Task: estimate the PBE0-1/3 result for Mg6MnO8 (magnesium manganese oxide) in Fm-3m, no. 225 (uniaxially strained by +1% along [001], zero transverse strain).
Answer: computed Eg 5.8 eV

Task: estimate the HSE06+D3 result for Cl1 Ge1 H3 in Cmc21, no. 36.
Answer: computed Eg 6.2 eV

Task: estimate the PBEsol result for As1 Au1 C2 Ti4 in P-6m2, no. 187.
Answer: computed Eg 0.0 eV

Q: What does vdW-DF2 give for Na2Al2As3 (sodium aluminum arsenide) in P21/c, no. 14 (+2.4% (010) biaxial strain, out-of-plane dimension fixed)?
A: The computed Eg is 1.3 eV.

Task: estimate the PBEsol+DMFT result for Ba4 O7 Ru2 S1 in C2/m, no. 12.
Answer: computed Eg 0.0 eV

Q: What does HSE06 give for purple plague (AuAl2) (uniaxial [110] strain of +2%)?
A: The computed Eg is 0.0 eV.
Measurements on unstrained AuAl2 (Fm-3m) find a band gap of 0 eV (a metal, no gap).

Task: estimate the PBEsol result for Pd5P (palladium phosphide) in C2/m, no. 12.
Answer: computed Eg 0.0 eV

Q: What does mTASK give for Ga2 Mg1 Se3 Te1 in P1, no. 1 (P1 configuration, 42% heteroatomic pairs)?
A: The computed Eg is 2.9 eV.

Task: estimate the HSE06 result for Au1 Ge1 In1 S4 in I-4, no. 82.
Answer: computed Eg 2.1 eV

Q: What does HSE06 give for Hf1 Pt1 S3 Te1 in P3m1, no. 156 (uniaxial [0001] strain of +3%)?
A: The computed Eg is 0.8 eV.

Q: What does HSE06 give for Li5 P1 Te1 in P4/mmm, no. 123 (lattice parameters set to Li5PSe values)?
A: The computed Eg is 1.8 eV.

Task: estimate the HSE06 result for Fe5Ge2 (iron germanide) in Ibam, no. 72 (+2% (001) biaxial strain, out-of-plane dimension fixed).
Answer: computed Eg 0.0 eV

Task: estimate the M05 result for ordered Cd0.2Zn0.8S0.4Se0.6 in R3m, no. 160.
Answer: computed Eg 3.3 eV

Task: estimate the WC result for the Rh-Co compound Rh2Co3 in Fmmm, no. 69 (pressure: 5 GPa).
Answer: computed Eg 0.0 eV

Task: estimate the LDA result for Zr4S2Se5Te in P3m1 (-1% biaxial strain in the (0001) plane).
Answer: computed Eg 0.0 eV

Q: What does HSE06 give for the Pt-Fe compound PtFe5 in C2/m, no. 12 (ferromagnetically ordered)?
A: The computed Eg is 0.0 eV.